[GGA-PBE] Nb4TaC2N3 (P-6m2): calculated energy band gap = 0.0 eV
[r²SCAN] CsAu3S2 (P-3m1): calculated energy band gap = 2.4 eV
[HSE06@PBE] zirconium(IV) sulfide, 2D sheet: calculated energy band gap = 2.0 eV
[GGA-PBE] CdSn5O6 (P4mm): calculated energy band gap = 0.3 eV
[PBE0@PBE] WMoS4, sheet: calculated energy band gap = 3.0 eV
[HSE06@PBE] Mg3Zn5Se8 (Pm): calculated energy band gap = 2.7 eV
[GGA-PBE] Sn2S3Se, 2D sheet, isotropic in-plane strain of +2%: calculated energy band gap = 1.2 eV
[HSE06@PBE] T1-phase sodium niobium oxide: calculated energy band gap = 3.6 eV; vs measured: NaNbO3 (orthorhombic perovskite, Pbcm): band gap 3.45 eV
[GW (G0W0 from PBE)] BC2N (Pmm2), -0.75% equibiaxial strain in (100): calculated energy band gap = 3.0 eV; vs measured: unstrained BC2N (phase not stated): band gap 2.1 eV (indirect, high-resolution EELS)
[RPBE] BaCu2As2 (I4/mmm): calculated energy band gap = 0.0 eV
[HSE] AgBiS2 (P3m1): calculated energy band gap = 1.9 eV; vs measured: AgBiS2 (cubic distorted rocksalt, Fm-3m): optical gap 0.9 eV (bulk)
[TPSS] In4PAs3 (P3m1): calculated energy band gap = 0.0 eV